Calculated properties

C₁₂H₂₁F₂NO₃S in #4; r²SCAN+rVV10; hole effective mass along b 13 m_e
Zn2SiO4 in Pbca; r²SCAN; hole effective mass along the a axis 3.5 m_e; hole effective mass along b 5.0 m_e; hole eff. mass (c direction) 11 m_e
Eu2CuGe4O12 in P-1; r²SCAN; hole eff. mass (11° from [11̄1]) 2.1 m_e; hole eff. mass (24° from [101̄]) 5.6 m_e; effective hole mass along a direction 17 degrees from the crystallographic b axis 22 m_e
lanthanum manganese zirconium sulfide (La₂MnZrS₆) in #14; r²SCAN; effective hole mass along a direction tilted 15° from the c axis 2.0 m_e; hole effective mass along b 4.3 m_e; hole effective mass at 15 degrees from the direction perpendicular to the bc plane 5.8 m_e
Na₄Li₅(BO₃)₃ in #15; r²SCAN; effective hole mass along a direction tilted 4° from the c axis 6.9 m_e; hole effective mass along b 16 m_e; hole effective mass at 4 degrees from the direction perpendicular to the bc plane 39 m_e
Tl₃ReClF₆ in #127; r²SCAN; hole eff. mass (c direction) 14 m_e
sodium ytterbium chloride (Na₃YbCl₆) in #146; r²SCAN+rVV10; basal-plane hole effective mass 5.5 m_e; hole eff. mass (c direction) 38 m_e
NaAgPuBr6 in P-31c; r²SCAN+rVV10; basal-plane hole effective mass 3.1 m_e; hole eff. mass (c direction) 3.4 m_e
SnGe₃Se₄ in #6; r²SCAN+rVV10; hole effective mass at 18 degrees from the direction perpendicular to the bc plane 0.29 m_e; hole effective mass along b 0.42 m_e; effective hole mass along a direction tilted 18° from the c axis 1.9 m_e
barium silver tin selenide (BaAg₂SnSe₄) in #23; r²SCAN+rVV10; hole effective mass along b 0.28 m_e; hole effective mass along the a axis 0.34 m_e; hole eff. mass (c direction) 0.69 m_e
Pb₂(CN₂)Cl₂ in #12; r²SCAN; hole effective mass at 2 degrees from the crystallographic a direction 0.32 m_e; hole effective mass along b 1.3 m_e; effective mass of holes at 2° to the ab-plane normal 2.2 m_e
thallium manganese tin bromide (Tl₃Mn₂SnBr₉) in #164; r²SCAN+U+rVV10; basal-plane hole effective mass 1.3 m_e; hole eff. mass (c direction) 4.8 m_e
sodium lithium iron oxide (Na₂Li₃FeO₄) in #58; r²SCAN+U; hole effective mass along b 3.0 m_e; hole eff. mass (c direction) 4.3 m_e; hole effective mass along the a axis 47 m_e
Zn7O2(AsO6)(AsO4) in Imma; r²SCAN; hole effective mass along the a axis 0.55 m_e
francium sodium arsenide (FrNa₅As₂) in #71; r²SCAN+rVV10; hole effective mass along the a axis 0.53 m_e; hole effective mass along b 1.6 m_e; hole eff. mass (c direction) 11 m_e
rubidium tungsten fluoride (RbWF₆) in #2; r²SCAN+U; effective hole mass along a direction tilted 5° from the c axis 12 m_e; effective hole mass at 5 degrees from the direction perpendicular to the a–c plane 38 m_e